4H-carborundum, manganese replacing silicon (MnSi), 4H polytype, charge -1, spin 2, on the quasi-cubic site of Si, about Cs symmetry, nucleus: Si with 4 C at 1.83 to 1.90 Å, 3.09 Å from the atom with the most spin, mean of 2 alike, the higher in isotropic coupling's size of 2 such by HSE06 (remark: the isotropic part lacks core polarization) -> weakest principal silicon-29 hyperfine coupling -7.29 MHz, ²⁹Si principal hyperfine coupling constant (intermediate in magnitude) -7.74 MHz, silicon-29 hyperfine interaction along the principal axis of strongest coupling -9.44 MHz
α-quartz SiO2 (P3221), interstitial B, charge +2, spin 1/2, about C1 symmetry, nucleus: Si with 4 O at 1.58 to 1.77 Å, 2.86 Å from the atom with the most spin by HSE06 (remark: this charge is never the stable one; the isotropic part lacks core polarization) -> weakest principal silicon-29 hyperfine coupling -41.8 MHz, ²⁹Si principal hyperfine coupling constant (intermediate in magnitude) -42.0 MHz, silicon-29 hyperfine interaction along the principal axis of strongest coupling -49.7 MHz
diamond cubic elemental silicon (#227), carbon-vacancy pair (CSi–VSi), charge -1, spin 1/2, about Cs symmetry, nucleus: Si with 3 Si at 2.37 to 2.49 Å, 3.66 Å from the atom with the most spin, mean of 2 alike by HSE06 (remark: the isotropic part lacks core polarization) -> weakest principal silicon-29 hyperfine coupling -29.0 MHz, ²⁹Si principal hyperfine coupling constant (intermediate in magnitude) -30.6 MHz, silicon-29 hyperfine interaction along the principal axis of strongest coupling -35.8 MHz
beta-trisilicon tetranitride, aluminum-oxygen pair ($\mathrm{Al_{Si}}$–$\mathrm{O_{i}}$), charge 0, spin 1/2, about C1 symmetry, nucleus: Si with 4 N at 1.71 to 1.81 Å, 2.67 Å from the atom with the most spin by HSE06 (remark: the isotropic part lacks core polarization) -> weakest principal silicon-29 hyperfine coupling -18.2 MHz, ²⁹Si principal hyperfine coupling constant (intermediate in magnitude) -18.4 MHz, silicon-29 hyperfine interaction along the principal axis of strongest coupling -26.5 MHz
Si2N2O (Cmc21), vacancy of O next to a vacancy of O, charge -1, spin 1/2, about Cs symmetry, nucleus: Si with 3 N at 1.76 to 1.80 Å and 1 Si at 2.44 Å, 2.85 Å from the atom with the most spin, mean of 2 alike by HSE06 (remark: the isotropic part lacks core polarization) -> weakest principal silicon-29 hyperfine coupling -1.31 MHz, ²⁹Si principal hyperfine coupling constant (intermediate in magnitude) -3.37 MHz, silicon-29 hyperfine interaction along the principal axis of strongest coupling -26.2 MHz
zinc-blende SiGe (F-43m), vacancy of Si, an ordered alloy, charge -2, spin 1, about C3v symmetry, nucleus: Si with 4 Ge at 2.40 to 2.41 Å, 6.22 Å from the atom with the most spin, mean of 6 alike by HSE06 (remark: the ground state is unsure; the isotropic part lacks core polarization) -> weakest principal silicon-29 hyperfine coupling -3.75 MHz, ²⁹Si principal hyperfine coupling constant (intermediate in magnitude) -3.90 MHz, silicon-29 hyperfine interaction along the principal axis of strongest coupling -7.02 MHz